DFT-PBEsol run on La3FeAl2O9 in P4/mmm, no. 123, under biaxial strain of -1% in the (110) plane finished: volume = 10.7 Å³/atom
DFT (r2SCAN) run on Li2PdAl in F-43m, no. 216 finished: lowest optical phonon at the zone centre (negative if imaginary) = 198.7 cm⁻¹
hybrid DFT (HSE06) run on TiSn3S7Se in P3m1, no. 156, ε_[11-20] = -1.5%, uniaxial finished: theoretical band gap = 0.78 eV
DFT (LDA) run on MgCoO2 in Pmmm, no. 47, under biaxial strain of -2% in the (100) plane finished: volume = 8.6 Å³/atom
PET-OMAD-S (machine-learned potential) run on PdCoSi4 in P4/mmm, +2.25% biaxial strain in the (001) plane, other dimensions held finished: energy relative to the unstrained cell = 13.30 meV/atom, mean in-plane stress, positive in tension = 6.429 GPa
DFT-PBEsol run on BiScSeTe2, freestanding sheet finished: electron affinity = 4.73 eV
GFN1-xTB (tight binding) run on PbSi5N8 in F-43m, no. 216 (remark: without LO-TO splitting) finished: highest zone-center phonon = 833 cm-1
DFT (LDA) run on CdPbSTe in R3m, no. 160 finished: electron effective mass = 0.15 m_e